DFT results

According to rev-vdW-DF2, the reaction RhH(PF3)4* → RhH(PF3)3* + PF3* on Rh(111) precovered with 1.9 PF3 per nm² (1.57 nm² cell) (remark: this method missed its lab check on clean surfaces' barriers; it binds differently on the clean surface; the clean surface's value is doubtful) has a transition-state destabilization relative to the clean surface, both energies referenced to the gas (positive = less stable) of -0.63 eV.
At the rev-vdW-DF2 level, the reaction Ru(hfac)2(CO)2* + O* → Ru(CF3C(O)CC(CF3)O)(hfac)(CO)2* + OH* on Ru(0001) precovered with 5.0 O per nm² (1.59 nm² cell, hfac: hexafluoroacetylacetonate) (remark: this method missed its lab check on clean surfaces' barriers; the clean surface's cell may differ in width) shows a transition-state destabilization relative to the clean surface, both energies referenced to the gas (positive = less stable) of 1.30 eV.
At the RPBE//rev-vdW-DF2 level, the reaction MoO* → Mo* + O* on Si-terminated Mo<sub>3</sub>Si(110) precovered with 14.8 Si per nm² (lateral cell area: 1.35 nm²) (remark: the layer has a lower arrangement that the search missed; the barrier may be too high, as the path starts above the reactants' lowest state; the saddle has no imaginary mode on a rigid slab; a lower path, on which other bonds change too, may exist) shows a transition-state destabilization relative to the clean surface, both energies referenced to the gas (positive = less stable) of -0.62 eV.
At the optB88-vdW//rev-vdW-DF2 level, Si<sub>3</sub>H<sub>8</sub>(ads) → SiH<sub>3</sub>SiH<sub>2</sub>(ads) + SiH<sub>3</sub>(ads) on Si-terminated MoSi<sub>2</sub>(112) (tetragonal phase) precovered with 9.7×10¹⁴ CO per cm² (lateral cell area: 1.24 nm²) (remark: the same calculation in rev-vdW-DF2 missed its lab check on clean surfaces' barriers; the layer has a lower arrangement that the search missed; the surface itself rearranges; counts from the reactant's rearranged layer; may include a further rebuilding of the surface; only an estimate, as no saddle converged; it binds differently on the clean surface) shows a transition-state destabilization relative to the clean surface, both energies referenced to the gas (positive = less stable) of 2.16 eV.
At the rev-vdW-DF2 level, H<sub>2</sub>O* → OH* + H* on Mo(110), 1.1 C6H5CH3 per nm² precoverage (lateral cell area: 1.75 nm²) (remark: this method missed its lab check on clean surfaces' barriers; the clean surface's cell may differ in width) shows a transition-state destabilization relative to the clean surface, both energies referenced to the gas (positive = less stable) of 0.07 eV.
At the RPBE//rev-vdW-DF2 level, the reaction AlH(CH<sub>3</sub>)<sub>2</sub>* → Al(CH<sub>3</sub>)<sub>2</sub>* + H* on Al-terminated RuAl(100) precovered with 3.1 (Cp) per nm² (lateral cell area: 1.61 nm²) (remark: it binds differently on the clean surface; the clean surface's cell may differ in width) shows a transition-state destabilization relative to the clean surface, both energies referenced to the gas (positive = less stable) of 1.30 eV.
At the optB88-vdW//rev-vdW-DF2 level, the N(CH<sub>3</sub>)<sub>2</sub> dissociation step Al(N(CH<sub>3</sub>)<sub>2</sub>)3* → Al(N(CH<sub>3</sub>)<sub>2</sub>)2* + N(CH<sub>3</sub>)<sub>2</sub>* on Al/Sc-terminated Al<sub>3</sub>Sc(111), Br precoverage 7.9 nm⁻² (lateral cell area: 2.03 nm²) (remark: the same calculation in rev-vdW-DF2 missed its lab check on clean surfaces' barriers; the surface itself rearranges; the layer rearranges into a higher form than its reference, and a lower one may exist; only an estimate, as no saddle converged; it binds differently on the clean surface) shows a transition-state destabilization relative to the clean surface, both energies referenced to the gas (positive = less stable) of 2.69 eV.
According to rev-vdW-DF2, the reaction TiCpCl3* → TiCpCl2* + Cl* on Al-terminated Al3Ti(110) precovered with 2.9 CH3CH(CH2)CH3 per nm² (lateral cell area: 1.4 nm²) (remark: this method missed its lab check on clean surfaces' barriers; the layer rearranges into a higher form than its reference, and a lower one may exist; the search may have missed a lower arrangement of the layer; it binds differently on the clean surface) has a transition-state destabilization relative to the clean surface, both energies referenced to the gas (positive = less stable) of 0.21 eV.
At the rev-vdW-DF2 level, the step Ir(acac)(CO)<sub>2</sub>* → Ir(CH<sub>3</sub>C(O)CC(CH<sub>3</sub>)O)(CO)<sub>2</sub>* + H* on the (211) surface of iridium precovered with 2.2 Si atoms per square nanometre (1.82 nm² cell, acac: acetylacetonate) (remark: this method missed its lab check on clean surfaces' barriers; it binds differently on the clean surface) shows a transition-state destabilization relative to the clean surface, both energies referenced to the gas (positive = less stable) of 0.64 eV.
According to rev-vdW-DF2, the reaction SiH4* + Cl* → SiH3* + HCl* on Si-terminated NbSi2(10-12) precovered with 9.1 Cl per nm² (1.53 nm² cell) (remark: this method missed its lab check on clean surfaces' barriers; the layer has a lower arrangement that the search missed; the barrier may be too high, as the path starts above the reactants' lowest state; the surface itself rearranges; the layer rearranges into a higher form than its reference, and a lower one may exist; the search may have missed a lower arrangement of the layer; may include a further rebuilding of the surface; it binds differently on the clean surface; the clean surface's value is doubtful) has a transition-state destabilization relative to the clean surface, both energies referenced to the gas (positive = less stable) of 2.34 eV.
At the r²SCAN+rVV10//rev-vdW-DF2 level, the reaction SiH3CH3* → CH3* + SiH3* on Si-terminated CoSi2(111) precovered with 3.4 (EtCp) per nm² (lateral cell area: 1.49 nm²) (remark: the same calculation in rev-vdW-DF2 missed its lab check on clean surfaces' barriers; the layer has a lower arrangement that the search missed; only an estimate, as no saddle converged; the clean surface's cell may differ in width) shows a transition-state destabilization relative to the clean surface, both energies referenced to the gas (positive = less stable) of 1.64 eV.
At the r²SCAN+rVV10//rev-vdW-DF2 level, the dissociation of adsorbed SiHCl<sub>3</sub> into adsorbed SiHCl<sub>2</sub> and Cl on CO-precovered Co/Si-terminated CoSi(100) (3.4 CO/nm²) (lateral cell area: 1.17 nm²) (remark: the same calculation in rev-vdW-DF2 missed its lab check on clean surfaces' barriers; only an estimate, as no saddle converged; the slab's lower magnetic state isn't used; the clean surface's value is doubtful) shows a transition-state destabilization relative to the clean surface, both energies referenced to the gas (positive = less stable) of -0.06 eV.
At the RPBE//rev-vdW-DF2 level, CH<sub>3</sub>* dissociation to CH<sub>2</sub>* + H* over Si-precovered, Si-terminated NiSi<sub>2</sub>(111) (15.6 adatoms/nm²) (lateral cell area: 1.15 nm²) (remark: the barrier may be too high, as the path starts above the reactants' lowest state; the surface itself rearranges) shows a transition-state destabilization relative to the clean surface, both energies referenced to the gas (positive = less stable) of 0.30 eV.
According to r²SCAN+rVV10//rev-vdW-DF2, the reaction WBr5* + H* → WBr4* + HBr* on Si-terminated tetragonal WSi2(112) precovered with 7.2 H per nm² (1.24 nm² cell) (remark: the same calculation in rev-vdW-DF2 missed its lab check on clean surfaces' barriers; the barrier may be too high, as the path starts above the reactants' lowest state; the layer rearranges into a higher form than its reference, and a lower one may exist) has a transition-state destabilization relative to the clean surface, both energies referenced to the gas (positive = less stable) of 2.08 eV.
At the RPBE//rev-vdW-DF2 level, the reaction Ti(CH3)2Cp2* → Ti(CH2)(CH3)Cp2* + H* on Si-terminated C54-TiSi2(111) precovered with 2.8 (Cp) per nm² (lateral cell area: 1.82 nm²) (remark: the layer rearranges into a higher form than its reference, and a lower one may exist) shows a transition-state destabilization relative to the clean surface, both energies referenced to the gas (positive = less stable) of 1.31 eV.
According to rev-vdW-DF2, cleavage of SiI<sub>3</sub>* into SiI<sub>2</sub>* + I* on a δ-Ni<sub>2</sub>Si(100) slab (cell axes b < a < c) terminated by Ni and pre-covered by 13.4 Si per nm² (lateral cell area: 1.05 nm²) (remark: this method missed its lab check on clean surfaces' barriers; the surface itself rearranges; the clean surface's value is doubtful) has a transition-state destabilization relative to the clean surface, both energies referenced to the gas (positive = less stable) of 1.76 eV.